Calculated properties

At the PBEsol level, a (110) slab of CsCl-type ErZn (d_slab = 7.4 Å) shows a surface energy of 1.11 J/m².
At the HISS level, the (010) surface of Cr2NiB2 (Immm) (10.8 Å film) (remark: doubtful: it includes the strain energy of another functional's geometry) shows a surface energy of 3.69 J/m².
At the PBEsol level, a (11-20) slab of PdNiAuIn2 (P3m1) (d_slab = 8.8 Å) shows a surface energy of 1.02 J/m².
At the r²SCAN level, a (311) slab of L12 MnPt3 (d_slab = 3.5 Å) (remark: doubtful: it includes the strain energy of another functional's geometry) shows a surface energy of 2.07 J/m².
According to OFR2, the (10-10) surface of AgIn (P6/mmm) (18.1 Å film) (remark: doubtful: it includes the strain energy of another functional's geometry) has a surface energy of 0.58 J/m².
At the WC level, the (010) surface of alpha-Rb2Te (Pnma) (11.0 Å film) (remark: doubtful: it includes the strain energy of another functional's geometry) shows a surface energy of 0.23 J/m².
At the r2SCAN+SOC level, a (111) slab of Hf6Al2N (Fm-3m) (d_slab = 20.1 Å) (remark: doubtful: it includes the strain energy of another functional's geometry) shows a surface energy of 1.99 J/m².
According to LDA, a (010) slab of CdHg2STe2 (Cmc21) (d_slab = 7.7 Å) (remark: doubtful: it includes the strain energy of another functional's geometry) has a surface energy of 0.27 J/m².
At the PET-OMat-S (machine-learned potential) level, the (11-20) surface of CoPt3Ni3 (R3m) (4.0 Å film) shows a surface energy of 2.17 J/m².
According to HISS, the (010) surface of SnGeTe2 (Cm) (10.7 Å film) (remark: doubtful: it includes the strain energy of another functional's geometry) has a surface energy of 0.26 J/m².
According to HSE06, a (110) slab of Sr2CaBN3 (P4/mmm) (d_slab = 5.2 Å) has a surface energy of 0.52 J/m².
At the PET-OMat-S (machine-learned potential) level, a (100) slab of Mg8In3 (C2/m) (d_slab = 4.8 Å) shows a surface energy of 0.65 J/m².
At the HSE06 level, a (11-20) slab of HfTa3C2As2 (P3m1) (d_slab = 8.3 Å) (remark: doubtful: it includes the strain energy of another functional's geometry) shows a surface energy of 2.55 J/m².
At the HISS level, a (110) slab of NbNi2Al (P4/mmm) (d_slab = 5.9 Å) (remark: doubtful: it includes the strain energy of another functional's geometry) shows a surface energy of 2.23 J/m².
At the r²SCAN level, a (101) slab of ordered Ta1.5Nb0.5Mn (P4/mmm) (d_slab = 11.7 Å) shows a surface energy of 3.15 J/m².
According to PBEsol, the (110) surface of AuAsTe (P21/c) (8.4 Å film) has a surface energy of 0.49 J/m².